Calculated properties

r2SCAN meta-GGA predicts that Fe2CoMn2Ni [P4mm] (on the lattice of Fe2CoPt2Ni) has a density of states within about 0.2 eV of the Fermi energy of 0.620 states/eV per atom, a near-E_F spin polarization of -53.62 % and a highest spin magnetic moment among all atomic sites of 3.700 Bohr magnetons. PET-OMAD-S (machine-learned potential) gives Sr2YAgSe4 [P2/m, no. 10] (at 2 GPa) a volume per atom of 25.3 A^3/atom.